Compound; Space group; Case; Functional; Remark; Result; measured
ReSSe; R3m, no. 160; -; PBE+D3(BJ); -; "density of states within about 0.2 eV of the Fermi energy 0.697 states/eV per atom; ⟨vF⟩ 3.499 10⁵ m/s"; -
B1 cadmium telluride; -; -; PBEsol; doubtful: it includes the strain energy of another functional's geometry; energy relative to zinc blende 124.8 meV atom⁻¹; -
fcc palladium; -; -; PBEsol; -; highest phonon frequency at q = 0 for the cell used in the calculation 226.6 cm^-1; -
WSi3O8; Cmmm; -; r2SCAN; -; cell volume per atom 8.7 Å3/atom; -
In3Ga2N2As3; R3m, no. 160; -; SevenNet-0 (machine-learned potential); -; formation energy from the elements 0.06 eV atom⁻¹; -
Mg3Sb2As2P2; Cmm2, no. 35; -; revTPSS; -; density of states within about 0.2 eV of the Fermi energy 0.250 states/eV per atom; -
Ru2FeTa; Fm-3m, no. 225; -; revPBE; -; "density of states within about 0.2 eV of the Fermi energy 0.517 states/eV per atom; ⟨vF⟩ 3.661 10⁵ m/s; spin polarization ratio near the Fermi energy -24.61 %; maximum local spin moment 3.233 μ_B"; -
Pd3Ni3Mn2N2; P4mm, no. 99; +0.8% [001] uniaxial strain; PBE; -; "density of states within about 0.2 eV of the Fermi energy 0.659 states/eV per atom; spin polarization ratio near the Fermi energy -44.14 %; maximum local spin moment 4.181 μ_B; E_strained − E_unstrained 0.400 meV atom⁻¹; uniaxial tensile stress (negative in compression) 1.425 GPa"; -
PtZnSb2; P-3m1, no. 164; -; r2SCAN; -; computed energy band gap 0.00 eV; -
ordered Ni2Ge0.5Si0.5; Pmn21, no. 31; -; PBEsol; -; cell volume per atom 11.0 Å3/atom; -
ZrSi7C8; P3m1; -; PET-MAD-S 1.6 (machine-learned potential); -; formation energy from the elements -0.24 eV atom⁻¹; -
PtNi; R-3m; -; revTPSS; -; net spin moment 0.52 μB/atom; PtNi (disordered, Fm-3m): saturation moment per atom 0.25 μB (disordered, vibrating sample magnetometer)
Fe3Co2Pt; P4/mmm, no. 123; -1.5% (001) biaxial strain; PBEsol; -; cell volume per atom 11.7 Å3/atom; -
Y4Sb2Se3; P-43m, no. 215; in the unit cell of Y4Sb2Te3; LAK; -; computed energy band gap 0.61 eV; -
orthorhombic platinum silicide; -; -; r2SCAN; -; density of states within about 0.4 eV of the Fermi energy 0.228 states/eV per atom; -
ordered Hf0.5Ti0.5Si2; Amm2, no. 38; -1.5% [001] uniaxial strain; PET-MAD-S 1.6 (machine-learned potential); -; cell volume per atom 15.0 Å3/atom; -